First-principles data

Mg3Zn15Ge2F40 (P-1) was studied in DFT-HSE06, where its calculated band gap in the presence of spin-orbit coupling equals 4.44 eV, its density ρ equals 4.52 g/cc and its energy relative to competing phases equals 38 meV per atom.
Within r2SCANh, Pb16PdZr3Ti12O48 (Pm) is found to have a calculated band gap in the presence of spin-orbit coupling of 2.73 eV, a density ρ of 7.77 g/cc and an energy relative to competing phases of 40 meV per atom.